tetragonal TlNa₂Cl₅ in I4mm, tetragonal was studied in GGA-PBEsol, where its extinction coefficient at 193 nm equals 0.159.
Within GGA-PBEsol, trigonal CsScSe₂O₈ in P3̄m1, trigonal is found to have an extinction coefficient at 193 nm of 0.680.
tetragonal Ba₃GeTe₄ in P4/mmm, tetragonal was studied in GGA-PBEsol (remark: doubtful: two programs disagree under PBEsol), where its extinction coefficient at 193 nm equals 1.990.
Within G0W0+BSE, cubic Xe in Im3̄m, cubic (external pressure of 0.5 GPa) is found to have an extinction coefficient at 193 nm of 0.000.
Within GGA-PBEsol, LiAg2Cl3 in Cmmm (remark: doubtful: it relaxed to a cell whose proportions differ from the given one's by over 8%) is found to have an extinction coefficient at 193 nm of 0.797 and a long-wavelength refractive index (mean over directions) of 2.153.
hexagonal GaNaPH in P6₃mc, hexagonal was studied in GGA-PBEsol, where its extinction coefficient at 193 nm equals 2.236.
monoclinic ZnAu₂SiS₃Se in Cm, monoclinic was studied in GGA-PBEsol (remark: doubtful: it relaxed to a cell whose proportions differ from the given one's by over 8%), where its extinction coefficient at 193 nm equals 1.821.
tetragonal ZrHf₂SiO₈ in P4̄2m, tetragonal was studied in GGA-PBEsol (remark: doubtful: two programs disagree under PBEsol), where its extinction coefficient at 193 nm equals 0.791.
Rb2TeO2F4 in I4/m was studied in GGA-PBEsol (remark: doubtful: two programs disagree under PBEsol), where its extinction coefficient at 193 nm equals 0.157.
Within GGA-PBEsol, tetragonal SrKP in P4/nmm, tetragonal is found to have an extinction coefficient at 193 nm of 0.932.
Within r²SCAN, monoclinic SnTa₃O₈ in P2, monoclinic (remark: doubtful: two programs disagree under PBEsol) is found to have an extinction coefficient at 193 nm of 1.664.
Within GGA-PBEsol, tetragonal Al₂PtRu in P4/mmm, tetragonal (remark: doubtful: two programs disagree under PBEsol) is found to have an extinction coefficient at 193 nm of 1.673.
ZnCN2 in R-3m was studied in GGA-PBEsol, where its extinction coefficient at 193 nm equals 1.325.
Au ((111) in-plane biaxial strain of -1.5%) was studied in r²SCAN, where its extinction coefficient at 193 nm equals 1.313.
Within GGA-PBEsol, RbCuSe in P63/mmc is found to have an extinction coefficient at 193 nm of 1.524.
rhombohedral ZnCd₃STe₃ in R3m, rhombohedral was studied in GGA-PBEsol, where its extinction coefficient at 193 nm equals 2.289.